Computed values

formula; symmetry; system; functional; remark; result
layered hexagonal (held flat) AlN with Li on 12.5% of the cation sites and Hf on 25% of the cation sites; -; stress-free, one quasi-random Al30Hf12Li6N48 cell; DFT-PBEsol; not checked against measurements; "a 3.452 Å; cell length c 4.265 Å"
α-Al2O3; R-3c; complex formed by a C atom occupying an O lattice site and interstitial H, spin state with total moment 1 μB for defect charge +2 and 0 μB for defect charge +1, metastable form of the defect at charge +2; DFT (r2SCAN); "one charge is never the lowest (negative U); such values missed their lab check"; "energy released on relaxing charge state +2 from the equilibrium geometry of charge state +1 to its own 1.53 eV; SHR in charge state +2, from the geometry of charge state +1 22; ħω_eff, charge state q = +2, along the +2/+1 configuration coordinate 62 meV; energy released on relaxing charge state +1 from the equilibrium geometry of charge state +2 to its own 1.99 eV; SHR in charge state +1, from the geometry of charge state +2 28; ħω_eff, charge state q = +1, along the +2/+1 configuration coordinate 66 meV"
the gas-phase ligand exchange SnHCl + SiH4 → SnH2 + SiH3Cl; -; -; CCSD(T)//ωB97X-D3(BJ); not checked against measurements; ΔrH(298 K) 49.5 kJ mol⁻¹
Ti2AlC; P63/mmc; vacancy-mediated Nb diffusion, Al-site substitutional–vacancy pair, vacancy also on the Al site; optB86b-vdW on r2SCAN geometries; "the same calculation in r2SCAN missed its lab check; an upper bound; diffusion in real samples may be far faster"; Ea for diffusion, equilibrium cv, vs. bulk Al 3.55 eV